Simulation summary

1. Ga/Lu co-doped zinc-blende AlN (12.5% Ga and 12.5% Lu, as fractions of cation sites), zero stress, one Al36Ga6Lu6N48 special quasirandom structure (SQS): LDA (remark: not checked against measurements) a-axis length 4.442 Å
2. a-InGaO (In:Ga = 1:2), O atom (of a hydroxyl; neighbours Ga at 1.90 Å (which has 4 O), Ga at 1.94 Å (4 O); H at 0.979 Å; 0.98 Å from the defect) at interstitial H (charge +1; as a hydroxyl; nearest metals Ga at 2.4 Å, Ga at 2.4 Å, Ga at 3.0 Å, Ga at 3.1 Å and In at 3.4 Å): HSE06 ΔSCF on r2SCAN geometries (remark: a learned potential made the glass; without the cell's charged background, about 0.2 eV higher per unit of positive charge) oxygen 1s core-level binding energy minus its mean value in the film without defects 2.44 eV
3. amorphous GeSe, reaction Ge-Ge + H2O → Ge-OH + H-Ge of one molecule with one Ge-Ge bond, mean over 3 typical bonds: PBE0-D3(BJ) on r2SCAN+rVV10 geometries (remark: barely checked against measurements; a learned potential made the glass; probably about 0.2 eV too low, to judge by coupled cluster on molecules; many such bonds gave no path; at some sites the attacked bond doesn't fully break; at some sites it includes the molecule's move from another atom, where it may react more easily) barrier height from the molecule's lowest-energy configuration adjacent to the bond 2.18 eV
4. zinc(II) selenide (F-43m, cubic), N_Se at the Se core of the 30° Shockley partial dislocation, b = (1/6)⟨112⟩, line along ⟨110⟩, gliding on (111), most stable core structure found, 16.0 Å of dislocation line per defect: r²SCAN (remark: this method missed its lab check in Si; includes the potential of a charged line, which depends on the cell) binding energy to the dislocation (positive = attractive) at a Fermi level 0.59 eV above the VBM 0.58 eV, binding energy to the dislocation (positive = attractive) at a Fermi level 1.77 eV above the VBM -0.19 eV
5. a shorted capacitor of wurtzite Al0.67Sc0.33N (0001) between W(110) electrodes, 8 cation planes thick, ordered alloy with zigzag chains of the rarer cation, bcc W strained to fit the film, abrupt single-domain model, with 1 N added for each outermost cation at its top interface, polarized away from the top interface, at the interface that the polarization points toward: r2SCAN+rVV10 (remark: not checked against measurements; an electrode reconstructed) surface density of contacts between the film's N and the electrode's W 1.2 per nm², shortest N(film)–W(electrode) distance 2.55 Å, ⟨d⟩ of N(film)–W(electrode) contacts 2.55 Å, surface density of contacts between the film's Al and the electrode's W 19.3 per nm², shortest Al(film)–W(electrode) distance 2.74 Å, ⟨d⟩ of Al(film)–W(electrode) contacts 3.02 Å
6. zincite (zinc(II) oxide), P replacing O, total spin moment of 1 μB in the +6 charge state and 0 μB in the +5 charge state: r²SCAN (remark: it has rearranged away from the named sites; the same atoms are lower as another defect; an unsure charge correction; one vibration describes it poorly; one charge would lose its carrier to a band; such values missed their lab check) 1D effective phonon energy ħΩ, charge +6, +6/+5 CCD 11 meV, S (q = +5, from the q = +6 geometry) 61, 1D effective phonon energy ħΩ, charge +5, +6/+5 CCD 11 meV
7. initially unpassivated 4H-SiC(11-20) with 29.8 nm⁻² adsorbed O, removal of one surface atom as CO2(g), 1.07 nm^2 surface supercell: HSE06//r2SCAN+rVV10 (remark: not checked against measurements; a rebuilt layer, which a real surface needn't reach; an upper bound) E_removal (easiest site found, any ligands from the surface) -0.24 eV
8. an extra Ag atom in amorphous LaAlO3, charge +1, mean over cells: r²SCAN (remark: a learned potential made the glass) Q_Bader(Ag) at the initial minimum of the migration path 0.55 e, total magnetization at the starting point of the migration path 0.0 μB, nearest-neighbour distance of Ag in the initial state of migration 2.24 Å, host strain energy at the start of the migration path 0.72 eV
9. Ge(001)-(2×1):Cl surface, apart from the reacting sites, reaction SnH4(g) → SnH3* + H* (dissociative adsorption) at the two atoms of one dimer (bare Ge and bare Ge), periodic surface cell, 2.56 nm²: HSE06-D3(BJ)//r2SCAN+rVV10 with a ωB97M-V cluster correction (remark: not checked against measurements) E_ads of the unreacted molecule (negative = bound) -0.95 eV, reaction energy ΔE, separated reactants → product -2.23 eV
10. an In dangling bond (backed by two P and one O) near the interface of HfO2 on In-terminated InP(001), 0.9 Å into the InP from interface 2, the lower cation-terminated (001) face of InP against HfO2, total charge 0, reaction: In-H → bare In + H in a nearby bond: r2SCAN + harmonic transition-state theory (remark: one path at one site in one model; the bonds that change differ from those named; only H's modes are counted; no tunnelling; not checked against measurements) ratio of forward rate constants for H and D, kf(H)/kf(D), at 125 °C 1.6, ratio of forward rate constants for H and D, kf(H)/kf(D), at 400 °C 1.5
11. fifth transition state in the aqueous cleavage of the Ge-N bond of GeF3-NHGe(OH)3 (a cluster model of the oxidised surface of a nitride of Ge) by water, 3 further explicit waters, in pure water, associative path; at this point: Ge-N breaks: ωB97M-V/SMD//B3LYP-D4 Ge-N Wiberg bond order (bond to the leaving group) 0.03, intrinsic atomic orbital (IAO) charge on the Ge center 1.89 e, partial charge on the leaving nitrogen from intrinsic atomic orbital analysis -0.97 e
12. amorphous Ga-Zn oxide (Ga:Zn = 5:1), O atom (neighbours Ga at 1.86 Å (which has 4 O), Ga at 1.91 Å (4 O), Ga at 2.06 Å (5 O); 1.6 Å from the defect) at an O vacancy (charge +2; the missing O was bonded to 2 Ga and 1 Zn; nearest metals Ga at 2.0 Å, Ga at 2.1 Å, Zn at 2.5 Å, Ga at 3.6 Å and Zn at 3.7 Å), 1 eV broadening, energy scale calibrated to ZnO's measured peak: r2SCAN with a full core hole (remark: not checked against measurements; a learned potential made the glass) O K-edge XANES peak height (absolute cross section, peak 1 of 3) 1.46 Mb, absolute height of the 2nd of 3 peaks in the oxygen K-edge absorption spectrum 0.72 Mb, photoabsorption cross-section σ at the 3rd of 3 O K-edge peaks 0.50 Mb
13. bare Cu(111), C atom (bonded to 3 H and O; one of 4 alike) of intact adsorbed Si(OMe)4, coverage 1.14 per nm²: RPBE ΔSCF on r2SCAN+rVV10 geometries (remark: not checked against measurements; the hole is probably overscreened in this small cell) core-level C 1s binding-energy shift (relative to C bonded to 3 H and O in gaseous Si(OMe)4, after adding the adsorbate-free surface's work function) -0.56 eV
14. fluorine-on-oxygen substitutional defect in amorphous indium-gallium-zinc oxide (In:Ga:Zn molar ratio of 1:3:2), O site originally coordinated by two Ga at 1.86 and 1.89 Å and one In at 2.19 Å: HSE (remark: a learned potential made the glass; not checked against measurements; one site in one model) Fermi level, counted upwards from the conduction band minimum, at which the ion takes two electrons and parts into a neutral O vacancy and a distant ion (charge +1) 0.42 eV
15. MoSSe/MoSSe bilayer whose lower layer has its Se side up and upper layer its Se side down (S-Mo-Se then Se-Mo-S from the bottom), sliding from AbA BcB to AbA CaC, 1 GPa out-of-plane compression, bottom-to-top site notation, anions capitalized: optB86b-vdW (remark: the same calculation in r2SCAN+rVV10 missed its lab check; sensitive to the choice of valence shells) domain wall (DW) width (shear type, Frenkel-Kontorova estimate) 3.39 nm
16. aqueous [Ba(C6H4O2)(OH)(H2O)6]⁻ ion, distorted capped square antiprismatic, singlet, ligand bound by 2 phenolic O; ligand, in any protonation state: catecholate: B3LYP-D4/C-PCM with no outer waters internuclear distance between the most positively charged H and the O bonded to it 0.970 Å, zero-point energy 620.3 kJ/mol, coordination number of Ba 9
17. the aqueous cleavage of the Si-O bond of SiF3-OAl(OH)3⁻ (a cluster model of a silicate of Al) by water (helped by H3PO4), 3 further explicit waters, etchant at 1 mol/L, associative path: ωB97M-V/C-PCM//B3LYP-D4 (remark: this method missed its lab check; includes the metal's uptake of water; the metal may hold too few waters; forms with a further bridge, which can be much lower, were left out) Gibbs free energy of the third intermediate (adduct) relative to the separated reactants at 25 °C 1.5 kJ/mol, ΔG_IM4 relative to the sum of the isolated reactants (adduct, T = 25 °C) 10.1 kJ/mol, ΔGPC relative to isolated reactants (T = 25 °C) 4.0 kJ/mol
18. m-zirconium dioxide, Pd replacing Zr, charge +2, spin 1, about C1 symmetry, nucleus: O with 1 Pd at 2.10 Å and 3 Zr at 2.20 to 2.53 Å, 3.13 Å from the atom with the most spin: r2SCAN on HSE06 geometries (remark: a lower, rearranged state exists; in a test radical the isotropic part was over 25% off the all-electron value) isotropic hyperfine interaction with the oxygen-17 nucleus -6.89 MHz, ¹⁷O anisotropic HFCC A_aniso (A∥ = A_iso + 2A_aniso) -5.18 MHz
19. W(110) slab with a p(2×1) array of O adatoms in threefold-coordinated hollows (½ monolayer), C atom (in C3H9Si; bonded to 3 H and Si; one of 3 alike) of the adsorbed product of the step SiMe3(NMe2) → SiMe3* + NMe2*, adsorbed at a surface density of 0.88 × 10¹⁴ per cm²: RPBE ΔSCF on r2SCAN+rVV10 geometries (remark: its lab check passed, but had no case like this; the product may have lower forms; the hole is probably overscreened in this small cell) C 1s core-level binding energy relative to EF (calibrated against one experimental peak) 284.50 eV
20. gas-phase reaction WCl2F4 + HCl → WCl3F3 + HF: transition-state theory with Eckart tunneling on PBE0-D3(BJ)//ωB97X-D3(BJ) (remark: the same calculation in ωB97M-V missed its lab check on rates) log10(k∞/cm³ molecule⁻¹ s⁻¹) at 100 °C -27.0, log10(k∞/cm³ molecule⁻¹ s⁻¹) at 200 °C -24.0, log10(k∞/cm³ molecule⁻¹ s⁻¹) at 300 °C -22.1, log10(k∞/cm³ molecule⁻¹ s⁻¹) at 400 °C -20.7
21. amorphous In-Ga oxide (In:Ga = 3:1), O atom (of those within 4 Å) whose 1s level changes most at an O vacancy (charge 0): r2SCAN with a full core hole (remark: such values missed their lab check; a learned potential made the glass; some sites may ionize in a larger cell; some sites aren't minima in HSE06; some sites include a lasting rearrangement of the glass) mean O K-edge XAS centroid shift over 28 sites, relative to the same atom in the defect-free structure -0.05 eV, O K-edge absorption centroid shift relative to the same atom without the defect, minimum over 28 sites -0.46 eV, highest value over 28 sites of the oxygen K-edge X-ray absorption centroid shift, referenced to the same atom without the defect 0.34 eV, variability (1 SD) of the shift in the intensity-weighted mean energy of the O K-edge absorption across 28 sites 0.16 eV, site-averaged oxygen K-edge X-ray absorption centroid shift (10 sites bonded to 2 indium and 1 gallium atoms, each referenced to the same atom without the defect) -0.05 eV, site-averaged oxygen K-edge X-ray absorption centroid shift (3 sites bonded to 2 indium and 2 gallium atoms, each referenced to the same atom without the defect) -0.08 eV
22. amorphous InGaZnO_x (In/Ga/Zn molar ratio 5/1/3), O atom (bonded to 3 In and 1 Zn; 3.05 Å from the defect) at an O vacancy holding two H (charge +2; as one H on metal and a hydroxyl; the missing O was bonded to 2 In, 1 Ga and 1 Zn; nearest metals In at 2.2 Å, Zn at 2.2 Å, In at 2.3 Å, Ga at 2.3 Å and In at 3.4 Å): r²SCAN (remark: not checked against measurements; a learned potential made the glass; without the cell's charged background, about 0.2 eV higher per unit of positive charge; with the core hole its sign may differ) initial-state oxygen 1s core-electron binding energy minus its mean value in the film without defects 0.30 eV, initial-state contribution to the O 1s binding energy shift, referenced to the same atom with no defect present 0.07 eV
23. gas-phase reaction Ti(OH)2I2 + H2O → Ti(OH)3I + HI: ωB97X-D3(BJ) r(Ti–I) of the reacting bond in the first reactant 2.54 Å, Ti–I Mayer bond order in the first reactant (reacting bond) 1.15, Hirshfeld atomic charge on titanium in reactant 1 0.46 e, internuclear distance of the reacting H–O bond in the second reactant 0.96 Å, second-reactant Mayer bond order for the H–O bond that undergoes reaction 1.00
24. carbon (Fd-3m, cubic), Cd at a substitutional site, charge +1, spin 3/2, about Td symmetry, nucleus: C with 4 C at 1.52 to 1.55 Å, 2.27 Å from the atom with the most spin, mean of 12 alike: PBEsol on HSE06 geometries isotropic HFCC for ¹³C 8.98 MHz, anisotropic ¹³C HFC A_aniso (A∥ = A_iso + 2A_aniso) 1.76 MHz, Voronoi spin population of the atom 0.039 electrons
25. reaction [As(C4H3O6)(OH)3]⁻(aq) ⇌ [As(C4H2O6)(OH)3]²⁻(aq) + H⁺(aq), ligand, in any protonation state: L-tartrate: ωB97M-V/SMD//B3LYP-D4 with no outer waters and a literature proton hydration energy (remark: this method missed its lab check; the method's mean absolute error on like measurements is 4.1 log units) −log Ka at 25 °C 4.1, standard reaction free energy ΔG° at 25 °C 23.3 kJ/mol
26. cubic SrTiO3 (Pm-3m) doped with Sn on 3.7% of the Ti sites (6.2×10²⁰ cm⁻³), neutral dopants in a periodic supercell, undoped r2SCAN lattice parameters, without SOC: r²SCAN (remark: not checked against measurements; forms that distort the whole host were lower) valence-band shift ΔEv relative to the undoped crystal, aligned at the host cores -0.015 eV, band-unfolding weight of the VBM state 100 %, projection of the VBM state onto Sn 0.0 %, dopant-induced CB edge shift (host-core reference) 0.027 eV, band-unfolding weight of the CBM state 82 %, Sn contribution to the conduction band minimum 0.0 %
27. 3C-SiC (F-43m) with S on 1.56% of the Si sites (7.6×10²⁰ cm⁻³), periodic array of neutral dopants, at the undoped r2SCAN lattice, site symmetry -43m, no spin-orbit coupling: TASK on r2SCAN geometries (remark: the same calculation in HSE06 missed its lab check; another form is close in energy, and other methods may prefer it) theoretical Δ(EC − EV) on doping for the host-like band edges -0.102 eV
28. zinc-blende indium(III) phosphide, P-on-In antisite defect complexed with H in an interstitial position, charge +1, C3v symmetry, local vibrational mode: the highest of 9 found about its light atoms, mainly a stretch of P-H: r²SCAN (remark: further local modes may be missing) kinetic energy distribution (KED) fraction for the H atom in the defect 0.97, fraction of the mode's kinetic energy on a P atom 1.42 Å from the defect's H atom 0.03, tilt of the defect H atom's oscillation direction away from ⟨111⟩ 0 deg
29. overall reaction 5 Ti(CH3)Cl3(g) + 21 SiH3Cl(g) → Ti5Si3(s) + 18 SiH2Cl2(g) + 11 H2(g) + 5 CH4(g): CCSD(T) with measured sublimation enthalpies and rev-vdW-DF2's formation energy of the solid enthalpy of reaction at 298 K -6.75 eV
30. clean (001) face of HfO2 in the monoclinic phase, reacted SiCl4 (split into Cl3Si (on Hf and O) and Cl (on Hf)), adsorbed at a surface density of 0.95 × 10¹⁴ per cm²: r2SCAN on r2SCAN+rVV10 geometries (remark: the surface is metastable, as it has a lower form; includes a rearrangement of the slab; other products may be lower) change in vacuum level on adsorption (after minus before) -0.01 eV
31. fluorine incorporated in place of oxygen in a low-density amorphous InGaZnO4 network (mass density 5.53 g/cm³), at the oxygen site with four indium nearest neighbours at 2.13, 2.16, 2.22 and 2.34 Å prior to defect formation: HISS (remark: a learned potential made the glass; not checked against measurements; one site in one model) Fermi level, counted upwards from the conduction band minimum, at which the ion takes two electrons and parts into a neutral O vacancy and a distant ion (charge +1) -0.10 eV
32. wurtzite gallium(III) nitride (P63mc, hexagonal), In replacing Ga complexed with the Ga vacancy, net magnetization 2 μB (q = -1), 1 μB (q = -2), metastable geometry for q = -2: r²SCAN (remark: such values missed their lab check) emission linewidth at 0 K for electron capture by the -1 charge state 0.31 eV, PL FWHM (0 K, hole capture, initial charge -2) 0.31 eV